DFT results

1. triclinic TaS3 (P-1, no. 2): vdW-DF3-opt2 E_form -0.84 eV per atom
2. trigonal AlSnAsO6 (P312, no. 149): r2SCAN E_form -2.06 eV per atom
3. orthorhombic ScRuNOF6 (Imm2, no. 44): optB86b-vdW E_form -2.41 eV per atom
4. cubic ordered Hf1.5Ti0.5Ni (Fd-3m, no. 227): r2SCAN E_form -0.29 eV per atom
5. Ti2O3F2 (C2/c): PBE0 E_form -3.34 eV per atom
6. orthorhombic Hf2TiPt3Zn3 (Cmcm, no. 63): r2SCAN E_form -0.86 eV per atom
7. AlP (Pbam): r2SCAN E_form -0.70 eV per atom [measured: AlP (zinc blende, F-43m): formation enthalpy = -0.865 eV/atom (298 K)]
8. tetragonal FeIr (P4/mmm, no. 123): r2SCAN E_form -0.20 eV per atom
9. rhombohedral La3Y9Sc7Al12SbO48 (R3, no. 146): r2SCAN E_form -3.59 eV per atom
10. rhombohedral Sr3WO6 (R-3c, no. 167): r2SCAN E_form -2.96 eV per atom
11. hexagonal ScTe (P-6m2, no. 187): r2SCAN E_form -1.28 eV per atom
12. tetragonal KNiOF2 (P42/mmc, no. 131): r2SCAN E_form -2.00 eV per atom
13. rhombohedral GaAlO3 (R3c, no. 161): r2SCAN E_form -2.68 eV per atom
14. monoclinic Hf3TiNbN5 (Cm, no. 8): PBEsol E_form -1.74 eV per atom
15. orthorhombic K2FeO4 (Pnma, no. 62): HSE06 E_form -1.26 eV per atom [measured: formation enthalpy = -1027 kJ/mol]
16. Y2Pt6Ge (C2/m): r2SCAN E_form -1.03 eV per atom
17. rhombohedral PO2 (R3m, no. 160): r2SCAN E_form -1.90 eV per atom
18. tetragonal Be2PoTe (P-4m2, no. 115): r²SCAN+rVV10 E_form -0.28 eV per atom
19. rhombohedral ZrV2O7 (R-3, no. 148): r2SCAN E_form -2.89 eV per atom
20. cubic Sr2C3 (I-43d, no. 220): PBEsol E_form 0.05 eV per atom
21. Mn3Si (Fm-3m): r2SCAN E_form -0.20 eV per atom [measured: formation enthalpy = -110.5 kJ/mol (cubic, 298 K)]
22. monoclinic ordered PbZr0.75Ti0.25O3 (Pm, no. 6): r²SCANh E_form -2.67 eV per atom
23. orthorhombic Zn4In2As3I5 (Pmm2, no. 25): r2SCAN E_form -0.51 eV per atom
24. monoclinic B25C6N25 (Pm, no. 6): rev-vdW-DF2 E_form -1.14 eV per atom
25. In4SeS3 (Pmn21): r²SCAN+rVV10 E_form -0.55 eV per atom
26. cubic BaLaGaTiO6 (F-43m, no. 216): r²SCANh E_form -3.18 eV per atom
27. Zr2CN (Fd-3m): PBEsol E_form -1.47 eV per atom
28. rhombohedral NOF3 (R3m, no. 160): r²SCAN+rVV10 E_form -0.60 eV per atom
29. cubic RbHgCdF6 (F-43m, no. 216): r2SCAN E_form -2.04 eV per atom
30. orthorhombic ordered In0.5Al0.5As (Pna21, no. 33): HSE06 E_form -0.47 eV per atom
31. hexagonal VO (P63/mmc, no. 194): r²SCAN+U E_form -2.09 eV per atom [measured: VO (cubic, Fm-3m): formation enthalpy = -432 kJ/mol]
32. monoclinic RbNaMgBr2Cl2 (P21/c, no. 14): r2SCAN E_form -1.99 eV per atom